{"formula": "LiAgGa2Te4", "sg": "I-4, #82", "xc": "HSE06", "calculated direct gap Eg^dir [eV]": 1.91, "calculated band gap including spin-orbit coupling [eV]": 1.66, "ρ_calc [g cm⁻³]": 5.23, "decomposition energy (negative if stable) [meV atom⁻¹]": -1}
{"formula": "SrAg2Se2", "sg": "P-3m1, #164", "xc": "r2SCAN+rVV10", "compression modulus [GPa]": 56}
{"formula": "SrRh2P2", "sg": "I4/mmm, #139", "xc": "r2SCAN", "volume [Å³/atom]": 18.4}
{"formula": "NbAu", "sg": "P4/nmm", "xc": "r2SCAN", "volume [Å³/atom]": 17.8}
{"formula": "Mg", "sg": "P4_132, #213", "case": "(321) surface plane", "observed": "Mg (P63/mmc): mean surface energy = 0.79 J/m²", "xc": "r2SCAN+rVV10", "surface formation energy [J/m²]": 0.82}
{"formula": "BiCoSb14Te24", "sg": "Cm", "xc": "HSE06", "calculated E_gap [eV]": 0.00}
{"formula": "Ta4AlC3", "sg": "P6_3/mmc, #194", "case": "isolated Sr solute atom", "xc": "r2SCAN", "strontium heat of solution [eV]": 1.94, "enthalpy of solution of Sr at saturation [eV]": 2.62, "Sr impurity relaxation volume Ω_rel [Å^3]": 10.1}
{"formula": "CdGeO3 ilmenite", "sg": "R-3", "xc": "r2SCAN+U", "formation energy from the elements [eV atom⁻¹]": -1.72}
{"formula": "Ba3ZnO4", "sg": "Pnma, #62", "xc": "r2SCAN", "formation energy from the elements [eV atom⁻¹]": -2.45}
{"formula": "C15 ZrW2", "xc": "r2SCAN+rVV10", "shear modulus μ [GPa]": 94, "E-modulus [GPa]": 248}
{"formula": "PbMg14FeSi8O32", "sg": "P-1, #2", "xc": "r2SCAN+U", "compression modulus [GPa]": 127}
{"formula": "Zn2TaN3", "sg": "Cmc21", "case": "interstitial Ni", "xc": "r2SCAN, against HSE06's band edges", "defect donor level below the conduction band edge [eV]": 1.69, "deepest defect level measured from the nearest band edge [eV]": 1.69}
{"formula": "Ca23CuF48", "sg": "Cmmm, #65", "xc": "HSE06", "volume [Å³/atom]": 13.6}
{"formula": "La4IrSe3", "sg": "Cmmm, #65", "xc": "r2SCAN+rVV10", "volume [Å³/atom]": 28.3}
{"formula": "Sc2Se3", "sg": "Fddd, #70", "case": "V_{Se}⁰ defect, μ_Se at the Se-rich limit", "xc": "r2SCAN", "formation enthalpy [eV]": 3.55}
{"formula": "AlSiS", "sg": "R-3m, #166", "case": "(0001) surface plane", "xc": "the study of adsorption in HSE06 (starting from r2SCAN+rVV10's structures)", "CO adsorption energy (HSE06) [eV]": 0.01}